YNi (space group I41/amd) by r2SCAN => ΔEf -0.36 eV/atom
Ra2AgO3 (space group P42/mmc) by r2SCAN => ΔEf -1.86 eV/atom